First-principles data

| Crystal | System | Functional | Remark | Result |
|---|---|---|---|---|
| alpha-phase Al2O3 with a clean exposed (0001) plane | ordered monolayer of the sulfonic acid C18H38O3S (R-SO3H → RSO3* + H*, R = octadecyl, H* on a surface anion), Γ = 2.56 molecules nm⁻², 1/cell | BEEF-vdW on rev-vdW-DF2 geometries | this kind of calculation missed its lab check; such changes were mostly too negative | work function change upon coating (vacuum level shift, no band bending) -0.23 eV |
| clean copper (111) surface | ordered monolayer of the phosphonic acid C11H25O3P (R-PO(OH)2 → RPO3H* + ½ H2, R = undecyl), Γ = 4.55 molecules nm⁻², 1/cell | optB88-vdW on rev-vdW-DF2 geometries | this kind of calculation missed its lab check; such changes were mostly too negative; noisy by about 0.05 eV | coating-induced work function change -0.98 eV |
| adsorbate-free anatase TiO2(101) | ordered monolayer of the carboxylic acid C19H38O2 (R-COOH → RCOO* + H*, R = octadecyl, H* on a surface anion), Γ = 5.17 molecules nm⁻², 2/cell | r2SCAN+rVV10 on rev-vdW-DF2 geometries | this kind of calculation missed its lab check; such changes were mostly too negative | work function change upon coating (vacuum level shift, no band bending) -0.92 eV |
| bare W(110) | ordered monolayer of the thiol C11H24S (R-SH → RS* + ½ H2, R = undecyl), 4.72 molecules per nm², 1 per cell | optB88-vdW on rev-vdW-DF2 geometries | this kind of calculation missed its lab check; such changes were mostly too negative; noisy by about 0.05 eV | coating-induced work function change -2.01 eV |
| clean ruthenium (0001) surface | ordered monolayer of the phosphonic acid C2H7O3P (R-PO(OH)2 → RPO3H* + ½ H2, R = ethyl), Γ = 3.97 molecules nm⁻², 1/cell | r2SCAN+rVV10 on rev-vdW-DF2 geometries | this kind of calculation missed its lab check; such changes were mostly too negative | coating-induced work function change -2.56 eV |
| clean molybdenum (110) surface | ordered monolayer of the amine C6H7N (R-NH2 → RNH2*, R = phenyl), Γ = 3.58 molecules nm⁻², 1/cell | rev-vdW-DF2 | this kind of calculation missed its lab check; such changes were mostly too negative | coating-induced work function change -1.74 eV |
| adsorbate-free Cu2O(111) | ordered monolayer of the thiol C7H8S (R-SH → RS* + H*, R = benzyl, H* on a surface anion), Γ = 4.84 molecules nm⁻², 3/cell | BEEF-vdW on rev-vdW-DF2 geometries | this kind of calculation missed its lab check; such changes were mostly too negative; a non-stoichiometric surface may be more stable; the molecules pull a cation off the surface, and may etch it | work function change upon coating (vacuum level shift, no band bending) -1.43 eV |
| bare monoclinic HfO2(001) | ordered monolayer of the thiol C11H24OS (R-SH → RS* + H*, R = 11-hydroxyundecyl, H* on a surface anion), 3.79 molecules per nm², 1 per cell | BEEF-vdW on rev-vdW-DF2 geometries | this kind of calculation missed its lab check; such changes were mostly too negative | work function change upon coating (vacuum level shift, no band bending) -0.89 eV |